Formula & Space group & Method & Elastic Debye temperature [K] \\
\hline
Al2AsSb & P3m1 & DFT (PBEsol) & 316.1 \\
Zn$_5$BeS$_6$ & P3m1 & DFT (PBEsol) & 380.8 \\
AlRbSi & P-6m2 & GAM & 316.7 \\
GaHg$_2$CsSe$_4$ & I222 & DFT (PBEsol) & 127.6 \\
PtY$_2$Te & R3m & DFT (PBEsol) & 230.1 \\
AgAuPtY & I-4m2 & DFT (PBEsol) & 230.9 \\
ordered GeS$_{0.5}$Se$_{0.25}$Te$_{0.25}$ & Cm & DFT (LDA) & 256.2 \\
SnZnRh & F-43m & DFT (PBEsol) & 216.4 \\